## Rh9LaSr2 (R-3m)
r2SCAN results
electron occupation of the 5d subshell per lanthanum atom: 2.1
occupied La 5d band center relative to the Fermi level: -2.56 eV
electron occupation of the 4f subshell per lanthanum atom: 0.2
occupied La 4f band center relative to the Fermi level: -1.70 eV
electron occupation of the 4d subshell per rhodium atom: 8.3
occupied Rh 4d band center relative to the Fermi level: -2.27 eV

## C18H16ClNO (P21)
r²SCAN+rVV10 results
electron occupation of the 2p subshell per nitrogen atom: 3.2
centre of gravity of the occupied N 2p states with respect to the top of the valence band: -4.25 eV
electron occupation of the 3p subshell per chlorine atom: 5.1
centre of gravity of the occupied Cl 3p states with respect to the top of the valence band: -3.24 eV

## Cu6Ag6Sb4SeS12 (I-43m)
r2SCAN results
electron occupation of the 4d subshell per silver atom: 9.8
occupied Ag 4d band center relative to the Fermi level: -3.85 eV
electron occupation of the 3d subshell per copper atom: 9.7
occupied Cu 3d band center relative to the Fermi level: -2.04 eV
electron occupation of the 5s subshell per antimony atom: 1.8
occupied Sb 5s band center relative to the Fermi level: -9.06 eV

## Sn2Au3Yb2 (R-3m)
r2SCAN results
electron occupation of the 5d subshell per ytterbium atom: 2.0
occupied Yb 5d band center relative to the Fermi level: -3.82 eV
electron occupation of the 4f subshell per ytterbium atom: 13.7
occupied Yb 4f band center relative to the Fermi level: -0.26 eV
electron occupation of the 5d subshell per gold atom: 9.6
occupied Au 5d band center relative to the Fermi level: -4.91 eV

## Cu2AgAu2Al2 (C2/m)
r2SCAN results
electron occupation of the 3p subshell per aluminum atom: 2.6
occupied Al 3p band center relative to the Fermi level: -4.40 eV

## SnPd7Sb2Te2 (I4/mmm)
r2SCAN results
electron occupation of the 5s subshell per antimony atom: 1.7
occupied Sb 5s band center relative to the Fermi level: -9.75 eV
electron occupation of the 5p subshell per antimony atom: 3.2
occupied Sb 5p band center relative to the Fermi level: -3.40 eV
electron occupation of the 5s subshell per tellurium atom: 1.8
occupied Te 5s band center relative to the Fermi level: -11.62 eV

## stannite HgCu2SiTe4
r²SCAN+rVV10 results
electron occupation of the 3d subshell per copper atom: 9.8
centre of gravity of the occupied Cu 3d states with respect to the top of the valence band: -2.42 eV
electron occupation of the 5d subshell per mercury atom: 10
centre of gravity of the occupied Hg 5d states with respect to the top of the valence band: -7.43 eV
electron occupation of the 3p subshell per silicon atom: 2.5
electron occupation of the 5s subshell per tellurium atom: 1.8

## ZrGaKCl6 (P4_2nm)
r²SCAN+rVV10 results
electron occupation of the 3p subshell per chlorine atom: 5.4
centre of gravity of the occupied Cl 3p states with respect to the top of the valence band: -2.29 eV

## Zr4Pb3CaO12 (P1)
r2SCAN results
electron occupation of the 2p subshell per oxygen atom: 5.0
centre of gravity of the occupied O 2p states with respect to the top of the valence band: -2.42 eV

## Ba3Na3AsP2 (P-62m)
r²SCAN+rVV10 results
electron occupation of the 3p subshell per phosphorus atom: 4.9
centre of gravity of the occupied P 3p states with respect to the top of the valence band: -0.94 eV

## ZrLa3Rb3Se8 (R-3m)
r²SCAN+rVV10 results
electron occupation of the 4p subshell per rubidium atom: 6.0
centre of gravity of the occupied Rb 4p states with respect to the top of the valence band: -10.19 eV
electron occupation of the 5d subshell per lanthanum atom: 1.7
electron occupation of the 4f subshell per lanthanum atom: 0.2
centre of gravity of the occupied La 4f states with respect to the top of the valence band: -0.73 eV
electron occupation of the 4d subshell per zirconium atom: 2.5

## Rh4La6Ca (P1)
r2SCAN results
electron occupation of the 5d subshell per lanthanum atom: 2.2
occupied La 5d band center relative to the Fermi level: -1.88 eV
electron occupation of the 4f subshell per lanthanum atom: 0.2
occupied La 4f band center relative to the Fermi level: -1.99 eV
electron occupation of the 4d subshell per rhodium atom: 8.3
occupied Rh 4d band center relative to the Fermi level: -2.59 eV

## SrPt2Ge2 (P4/nmm)
r2SCAN results
electron occupation of the 5d subshell per platinum atom: 9.1
occupied Pt 5d band center relative to the Fermi level: -3.74 eV
electron occupation of the 4s subshell per germanium atom: 1.5
occupied Ge 4s band center relative to the Fermi level: -9.00 eV
electron occupation of the 4p subshell per germanium atom: 3.0
occupied Ge 4p band center relative to the Fermi level: -3.67 eV

## Ga8CoSm2 (P4/mmm)
r2SCAN results
electron occupation of the 5d subshell per samarium atom: 2.6
occupied Sm 5d band center relative to the Fermi level: -2.80 eV
electron occupation of the 3d subshell per cobalt atom: 8.0
occupied Co 3d band center relative to the Fermi level: -1.74 eV
electron occupation of the 4s subshell per gallium atom: 1.1
occupied Ga 4s band center relative to the Fermi level: -6.28 eV

## Na2ClF (P4/nmm)
r2SCAN results
electron occupation of the 3p subshell per chlorine atom: 5.8
centre of gravity of the occupied Cl 3p states with respect to the top of the valence band: -0.47 eV
electron occupation of the 2p subshell per fluorine atom: 5.8
centre of gravity of the occupied F 2p states with respect to the top of the valence band: -1.80 eV

## Pd2BiTe2 (P6_3/mmc)
r²SCAN+rVV10 results
electron occupation of the 6s subshell per bismuth atom: 1.8
occupied Bi 6s band center relative to the Fermi level: -11.18 eV
electron occupation of the 6p subshell per bismuth atom: 3.0
occupied Bi 6p band center relative to the Fermi level: -3.60 eV
electron occupation of the 4d subshell per palladium atom: 9.3
occupied Pd 4d band center relative to the Fermi level: -3.34 eV

## nowackiite (Zn3Cu6As4S12)
r2SCAN results
electron occupation of the 3d subshell per copper atom: 9.7
centre of gravity of the occupied Cu 3d states with respect to the top of the valence band: -2.18 eV
electron occupation of the 3d subshell per zinc atom: 10
centre of gravity of the occupied Zn 3d states with respect to the top of the valence band: -7.64 eV
electron occupation of the 4s subshell per arsenic atom: 1.8
centre of gravity of the occupied As 4s states with respect to the top of the valence band: -11.38 eV

## C14H20N2NaO2P (Cc)
r²SCAN+rVV10 results
electron occupation of the 2p subshell per nitrogen atom: 3.9
centre of gravity of the occupied N 2p states with respect to the top of the valence band: -3.05 eV
electron occupation of the 1s subshell per hydrogen atom: 0.7
centre of gravity of the occupied H 1s states with respect to the top of the valence band: -5.48 eV

## TiCr2Li3O6 (P-1)
r²SCAN+U results
electron occupation of the 3d subshell per chromium atom: 4.1
centre of gravity of the occupied Cr 3d states with respect to the top of the valence band: -3.93 eV
electron occupation of the 3d subshell per titanium atom: 2.2
centre of gravity of the occupied Ti 3d states with respect to the top of the valence band: -3.67 eV
electron occupation of the 2p subshell per oxygen atom: 5.1
centre of gravity of the occupied O 2p states with respect to the top of the valence band: -5.15 eV

## Mo3Ti2Si3 (Ibam)
r2SCAN results
electron occupation of the 3d subshell per titanium atom: 3.0
occupied Ti 3d band center relative to the Fermi level: -1.94 eV
electron occupation of the 4d subshell per molybdenum atom: 5.4
occupied Mo 4d band center relative to the Fermi level: -2.72 eV
electron occupation of the 3p subshell per silicon atom: 2.9
occupied Si 3p band center relative to the Fermi level: -3.81 eV

## InPdCa4 (C2/c)
r2SCAN results
electron occupation of the 4d subshell per palladium atom: 9.7
occupied Pd 4d band center relative to the Fermi level: -3.19 eV
electron occupation of the 5s subshell per indium atom: 1.7
occupied In 5s band center relative to the Fermi level: -5.31 eV
electron occupation of the 5p subshell per indium atom: 3.7
occupied In 5p band center relative to the Fermi level: -1.26 eV

## CaSrSi4 (P-3m1)
r2SCAN results
electron occupation of the 3p subshell per silicon atom: 3.2
occupied Si 3p band center relative to the Fermi level: -3.77 eV

## Rb2H5B (Imm2)
r2SCAN results
electron occupation of the 4p subshell per rubidium atom: 6.0
centre of gravity of the occupied Rb 4p states with respect to the top of the valence band: -11.00 eV
electron occupation of the 2p subshell per boron atom: 2.9
centre of gravity of the occupied B 2p states with respect to the top of the valence band: -3.53 eV
electron occupation of the 1s subshell per hydrogen atom: 1.2
centre of gravity of the occupied H 1s states with respect to the top of the valence band: -3.39 eV

## Sb2CNH3F14 (P21/m)
r²SCAN+rVV10 results
electron occupation of the 2p subshell per nitrogen atom: 4.1
centre of gravity of the occupied N 2p states with respect to the top of the valence band: -5.32 eV
electron occupation of the 1s subshell per hydrogen atom: 0.4
centre of gravity of the occupied H 1s states with respect to the top of the valence band: -5.65 eV
electron occupation of the 2p subshell per fluorine atom: 5.5
centre of gravity of the occupied F 2p states with respect to the top of the valence band: -1.65 eV